Simulation summary

r²SCAN on r²SCAN+rVV10 geometries run on monoclinic HfO2 (-111) surface after fluorination (18.3 × 10¹⁴ F atoms/cm²), surface F atom (bonded to 2 Hf, and to Zr of the adsorbate; 0.8 Å below the adsorbate-free surface's top heavy atom) beside intact adsorbed ZrCl4, adsorbed at a surface density of 0.76 × 10¹⁴ per cm² (remark: the surface is metastable, as it has a lower form; partly dissociated, with a bond stretched by over 18%) finished: ground-state partial charge on F from Bader analysis = -0.75 e, Q_Bader of F (final state, incl. core-hole charge) = -0.04 e
harmonic transition-state theory on RPBE//rev-vdW-DF2 run on surface reaction Ru(acac)2(CO)2* -> Ru(CH3C(O)CHC(CH2)O)(acac)(CO)2* + H* on the (10-15) surface of Ru precovered with 5.9 CO per nm², 1.69 nm² cell, acac: acetylacetonate (remark: may be too fast, as any rise to the separated fragments isn't counted; the reactant is unbound in this method, so this means little) finished: log10(kf/s⁻¹) at 200 °C = 0.4, log10(kf/s⁻¹) at 300 °C = 2.4, log10(kf/s⁻¹) at 400 °C = 3.9
PBEsol run on a single Co adatom on α-cristobalite SiO2(101) with 4.9 NH2 per nm², unreacted with the surface (remark: the same calculation in r2SCAN+rVV10 missed its lab check; the surface is metastable, as it has a lower form) finished: energy required to remove the adatom from the surface to vacuum as a free atom = 2.31 eV
r²SCAN run on amorphous InGaZnO_x (In/Ga/Zn molar ratio 4/1/1), In atom (bonded to 5 O; 2.96 Å from the defect) at interstitial H (charge -1; as a hydroxyl; nearest metals Zn at 2.3 Å, In at 2.6 Å, In at 2.6 Å, Zn at 2.9 Å and In at 3.0 Å) (remark: such values missed their lab check, which had only other elements; a learned potential made the glass; it may ionize in a larger cell; metals trap two of the electrons, and in HSE06 such forms are almost never as stable as charge +1) finished: ¹¹⁵In C_Q = 270 MHz, EFG asymmetry parameter η = 0.32
PBEsol on r²SCAN+rVV10 geometries run on orthorhombic (Pca2_1) ZrO2(001) ferroelectric capacitor with Mo(110) electrodes at zero bias, 8 cation planes thick, bcc Mo strained to fit the film, abrupt single-domain model, polarization counted from cubic fluorite, with 1/2 O added for each outermost cation at its top interface, polarized away from the top interface (remark: not checked against measurements) finished: out-of-plane E-field in the film (negative if depolarizing) = 1.1 MV/cm
r²SCAN run on 4H-silicon carbide in P63mc, sulfur–vacancy defect pair (S_C–v_Si), 4H, q = -1, point group C1 (approximately Cs) finished: average S–Si bond length over 3 bonds to the defect S = 2.173 Å, net μ_spin = 1 Bohr magnetons
LAK with a full core hole on r²SCAN geometries run on amorphous InGaZnO_x (In/Ga/Zn molar ratio 1/3/6), O atom (neighbours Ga at 1.84 Å (which has 4 O), Zn at 1.84 Å (3 O), Ga at 1.87 Å (4 O); 3.2 Å from the defect) at an O vacancy (charge +2; the missing O was bonded to 2 Ga and 1 Zn; nearest metals Ga at 1.8 Å, Zn at 1.9 Å, Ga at 2.7 Å, In at 3.1 Å and Zn at 3.1 Å), broadening = 1 eV, energy calibrated to expt. ZnO peak (remark: such values missed their lab check; a learned potential made the glass) finished: X-ray absorption onset E_onset at the O K edge (0.25 Mb criterion) = 532.51 eV, center of mass of the O K-edge XAS spectrum between 528 and 548 eV = 539.01 eV, energy position of peak 1 of 3 in the O K-edge X-ray absorption near-edge structure = 534.9 eV, photon energy of O K-edge absorption peak 2 of 3 = 537.5 eV, energy position of peak 3 of 3 in the O K-edge absorption spectrum = 545.3 eV
HISS + one-dimensional multiphonon theory with HSE06 coupling run on monoclinic gallium(III) oxide, sulfur–vacancy defect pair (S_O–v_O), at O sites with 3 Ga neighbors (average 1.91 Å) and 3 Ga neighbors (average 1.87 Å), spin moment 1 μB in the +1 charge state and 0 μB in the 0 charge state, with the +1 charge state in a metastable structure (remark: one charge is never the lowest (negative U); the host also self-traps holes; from an extrapolated curve; depends on where the coupling is taken; such values missed their lab check badly, and real capture can be far faster) finished: σp (direct multiphonon, 300 K, q = 0) = 3.8e-20 cm²
PBEsol on HSE06 geometries run on α-aluminum oxide in R-3c, gallium–magnesium defect pair (Ga_Al–Mg_Al), charge +2, spin 3/2, about C1 symmetry, nucleus: Ga with 6 O at 1.87 to 2.08 Å, part of the defect, 4.92 Å from the atom with the most spin (remark: the sign means little, as η is near 1) finished: ⁶⁹Ga quadrupole coupling constant = 12.2 MHz
HSE06 run on cubic Y2O3 in Ia-3, Cu on Y's site, on the Y site with 6 O neighbours at a mean 2.28 Å, net spin 2 μB at charge 0 and 1 μB at charge -1, in a metastable form at charge 0 (remark: such values missed their lab check) finished: relaxation energy in charge state 0, from the equilibrium geometry of charge state -1 = 0.99 eV, Huang–Rhys S of the final charge state 0 after a vertical transition at the geometry of charge state -1 = 27, ħω_eff, charge state q = 0, along the 0/-1 configuration coordinate = 31 meV, relaxation energy in charge state -1, from the equilibrium geometry of charge state 0 = 1.24 eV, Huang–Rhys S of the final charge state -1 after a vertical transition at the geometry of charge state 0 = 31, ħω_eff, charge state q = -1, along the 0/-1 configuration coordinate = 35 meV